r2SCAN+rVV10 gives rhombohedral K4InNp3Se8 [R-3m] a heat of formation of -1.6 eV/atom.
r2SCAN predicts that BaCa6Mg [R-3m] has a main component Vzz of the EFG tensor at Ba of 0.11 ×10²¹ V/m², an asymmetry parameter of the electric field gradient at Ba of 0.00, an absolute value of the nuclear quadrupole coupling constant of barium of 0.638 MHz, a frequency of the uppermost Ba NQR line of 0.319 MHz, a main component Vzz of the EFG tensor at Mg of 0.69 ×10²¹ V/m² and an asymmetry parameter of the electric field gradient at Mg of 0.00.
r2SCAN gives monoclinic Ni3Ru2Pt4 [C2/m] a Ni 3d orbital occupancy per atom of 8.8, a band center ε_3d − EF of occupied Ni states of -1.90 eV, a Ru 4d orbital occupancy per atom of 7.2, a band center ε_4d − EF of occupied Ru states of -2.91 eV, a Pt 5d orbital occupancy per atom of 8.9 and a band center ε_5d − EF of occupied Pt states of -4.04 eV.
HSE06 predicts that triclinic C17H16BrNO3S [P-1] has a calculated band gap Eg of 4.1 eV.
r2SCAN gives orthorhombic Sr3Ni2Ge3 [Cmcm] a nearest-neighbour Ni–Ge distance of 2.40 Å, a nearest-neighbour Sr–Ge distance of 3.09 Å and a nearest-neighbour Sr–Ni distance of 3.19 Å.
r2SCAN gives BaFeGe2 [C2/m] a C44 of 25.8 GPa, a C55 of 40.2 GPa, a C66 of 30.8 GPa, a C15 of -2.6 GPa, a C25 of -2.5 GPa and a C35 of 8.7 GPa.
r2SCAN predicts that ZrMoP [P-62m] has a bulk modulus B of 206 GPa.
r2SCAN predicts that tetragonal LaMnFeC2 [I-4m2] has a La 5d PDOS at EF (states/eV/La atom) of 0.40, a La 4f PDOS at EF (states/eV/La atom) of 0.096, a Mn 3d PDOS at EF (states/eV/Mn atom) of 0.51, a Fe 3d PDOS at EF (states/eV/Fe atom) of 0.57 and a C 2p PDOS at EF (states/eV/C atom) of 0.12.
r2SCAN gives tetragonal Ba2Pd4AgGe3 [P-4m2] an interband contribution to ε2 at 0.5 eV of 71, an interband contribution to ε2 at 0.75 eV of 43, an interband contribution to ε2 at 1 eV of 25, an interband contribution to ε2 at 1.25 eV of 18, an interband contribution to ε2 at 1.5 eV of 16 and an interband contribution to ε2 at 2 eV of 11.
r2SCAN+rVV10 predicts that rhombohedral Nb3VSe8 [R-3m] has a Nb 4d PDOS at EF (states/eV/Nb atom) of 0.57, a V 3d PDOS at EF (states/eV/V atom) of 0.82 and a Se 4p PDOS at EF (states/eV/Se atom) of 0.14.
r2SCAN predicts that triclinic Mg2Ag5Ga4 [P-1] has an Ag 4d PDOS at EF (states/eV/Ag atom) of 0.044, a Ga 4s PDOS at EF (states/eV/Ga atom) of 0.076 and a Ga 4p PDOS at EF (states/eV/Ga atom) of 0.36.
r2SCAN+rVV10 predicts that Rb4GeBr6 [R-3c] has a mh (∥ ab) of 4.8 m_e and an effective hole mass along the crystallographic c axis of 4.5 m_e.
r2SCAN predicts that orthorhombic Ba2SrO3 [Immm] has a nearest-neighbour Sr–O distance of 2.61 Å and a nearest-neighbour Ba–O distance of 2.70 Å.
r2SCAN gives orthorhombic YMo2SiC [Cmcm] a L* value of 77, a redness (a*) of 3, a CIE b* of 5 and a metric chroma C*ab of 5.
r2SCAN gives orthorhombic NiRu3Al4 [Pmmm] a C44 of 111 GPa, a C55 of 134 GPa and a C66 of 137 GPa.
r2SCAN+rVV10 predicts that BaAu2SiSeS3 [P1] has an electron density-of-states effective mass of 0.32 m_e, an effective density of states at the conduction band edge at 300 K of 4.5e+18 per cm³, a gap to the next-higher conduction band of 1.82 eV, a hole effective mass of 0.47 m_e, a hole density-of-states effective mass of 0.58 m_e and a Nv at 300 K of 1.1e+19 per cm³.